rhombohedral Mo<sub>2</sub>AlC (R-3m, rhombohedral)
functional: PET-OMat-S (machine-learned potential)
lowest optical phonon at the zone centre (negative if imaginary): 138.3 cm⁻¹

rhombohedral PtSe (R3m, rhombohedral)
functional: optB88-vdW
lowest optical phonon at the zone centre (negative if imaginary): 76.90 cm⁻¹

Ti4TaAg3Al2 (P4mm)
functional: GGA-PBEsol
lowest optical phonon at the zone centre (negative if imaginary): 52.10 cm⁻¹
resistivity from phonons at 300 K (in the basal plane): 29.14 μΩ cm
resistivity from phonons at 300 K (along c): 126.2 μΩ cm
electron-phonon coupling constant λ: 0.536
electrons' mean free path at 300 K: 2.842 nm

tetragonal CsSrH<sub>2</sub>F (P4/mmm, tetragonal), at 0.5 GPa
functional: LDA
lowest optical phonon at the zone centre (negative if imaginary): 20.17 cm⁻¹
mean electronic relative permittivity: 3.215
long-wavelength refractive index (mean over directions): 1.793
birefringence (extraordinary less ordinary index): -0.009

trigonal Au<sub>2</sub>CuAl<sub>3</sub> (P-3m1, trigonal)
functional: EAM (force field)
lowest optical phonon at the zone centre (negative if imaginary): 47.18 cm⁻¹

hexagonal BaCaOS (P6<sub>3</sub>mc, hexagonal)
functional: PBEsol+U+D4
lowest optical phonon at the zone centre (negative if imaginary): 50.01 cm⁻¹
mean electronic relative permittivity: 4.078
long-wavelength refractive index (mean over directions): 2.019
birefringence (extraordinary less ordinary index): -0.011

TiRh2 (Cmmm)
functional: GGA-PBEsol
lowest optical phonon at the zone centre (negative if imaginary): 105.9 cm⁻¹

hexagonal Y<sub>3</sub>Cu<sub>3</sub>SiGe<sub>2</sub> (P-62m, hexagonal)
functional: GGA-PBEsol
lowest optical phonon at the zone centre (negative if imaginary): 103.5 cm⁻¹

trigonal TiWVC<sub>3</sub> (P3m1, trigonal), -0.5% biaxial strain in the (10-10) plane
functional: PET-OMAD-S (machine-learned potential)
lowest optical phonon at the zone centre (negative if imaginary): 107.2 cm⁻¹

trigonal CdHgZn<sub>4</sub>Te<sub>6</sub> (P3m1, trigonal)
functional: HSE
lowest optical phonon at the zone centre (negative if imaginary): 20.38 cm⁻¹

tetragonal ZnAl<sub>2</sub>GeN<sub>4</sub> (I-42m, tetragonal)
functional: BEEF-vdW
lowest optical phonon at the zone centre (negative if imaginary): 189.2 cm⁻¹

rhombohedral HfSn<sub>3</sub>S<sub>6</sub>Se<sub>2</sub> (R-3m, rhombohedral)
functional: GGA-PBEsol
lowest optical phonon at the zone centre (negative if imaginary): 33.64 cm⁻¹
mean lattice thermal conductivity at 300 K: 2.495 W/(m K)
lattice thermal conductivity along the c axis at 300 K: 3.134 W/(m K)
mean lattice thermal conductivity at 300 K with a single isotope of each element: 2.515 W/(m K)